{"compound": "amorphous indium-gallium oxide (1:2 In:Ga)", "system": "In atom (bonded to 5 O at 2.01 to 2.26 Å), defect-free quenched configuration #4", "method": "r²SCAN", "remark": "such values missed their lab check, which had only other elements; a learned potential made the glass", "quadrupole coupling C_Q of ¹¹⁵In [MHz]": -282, "field-gradient asymmetry η": 0.76}